Simulation summary

A nearest-neighbor Sr_Zr–N_O pair in monoclinic zirconia (charge +2, spin 1/2, on the O site with 3 Zr at a mean 2.09 Å, about C1 symmetry, nucleus: Zr with 7 O at 2.01 to 2.32 Å and 1 N at 2.63 Å, 2.63 Å from the atom with the most spin) was studied in r2SCAN on HSE06 geometries (remark: the isotropic part is numerically unsure by about 3 MHz; the isotropic part lacks core polarization; in a test radical the isotropic part was over 25% off the all-electron value), where its ⁹¹Zr Fermi contact term A_iso equals -9.45 MHz.